DFT results

CAM-B3LYP+SOC gives Ti₂In₂O₇ (space group #12) (-3% biaxial strain in (001), no Poisson relaxation) a wavenumber of the lowest-lying optical phonon at the Brillouin zone centre (negative if imaginary) of 86.09 cm⁻¹.
DFT (PBEsol) predicts that ScZrRh6 (space group P4/mmm) has a wavenumber of the lowest-lying optical phonon at the Brillouin zone centre (negative if imaginary) of 111.0 cm⁻¹, a ρab (phonon-limited, 300 K) of 15.85 uOhm cm, a c-axis ρe-ph at 300 K of 15.91 uOhm cm, a λep of 0.435 and an electron MFP at 300 K of 5.649 nm.
hybrid DFT (HSE06) predicts that ordered Hf₀.₅Zr₁.₅In (space group #164) has a wavenumber of the lowest-lying optical phonon at the Brillouin zone centre (negative if imaginary) of 73.09 cm⁻¹.
DFT (r2SCAN) predicts that InZnSr₄ (space group #123) has a wavenumber of the lowest-lying optical phonon at the Brillouin zone centre (negative if imaginary) of 33.32 cm⁻¹.
DFT (PBEsol) gives ordered Zn₀.₅Cd₀.₅Cl₂ (space group #17) a wavenumber of the lowest-lying optical phonon at the Brillouin zone centre (negative if imaginary) of 25.64 cm⁻¹, an average ε∞ of 2.983 and a direction-averaged n(0) of 1.727.
HSEsol gives SnCdS₂ (space group #123) (fixed CdPbS₂ cell) a wavenumber of the lowest-lying optical phonon at the Brillouin zone centre (negative if imaginary) of -61.83 cm⁻¹.
DFT (PBEsol) gives Al₆GaBN₈ (space group #115) (under biaxial strain of +1% in the (001) plane) a wavenumber of the lowest-lying optical phonon at the Brillouin zone centre (negative if imaginary) of 199.1 cm⁻¹, an orientation-averaged phonon thermal conductivity at 300 K of 58.75 W m⁻¹ K⁻¹, a lattice thermal conductivity κ⊥ (normal to c) at 300 K of 59.97 W m⁻¹ K⁻¹, a lattice thermal conductivity in the c direction at 300 K of 56.32 W m⁻¹ K⁻¹ and a Tr(κL)/3 at 300 K with zero isotopic mass variance of 60.27 W m⁻¹ K⁻¹.
DFT (PBEsol) predicts that Cu3Au-type SnPt₃ (under biaxial strain of +0.5% in the (111) plane) has a wavenumber of the lowest-lying optical phonon at the Brillouin zone centre (negative if imaginary) of 87.53 cm⁻¹.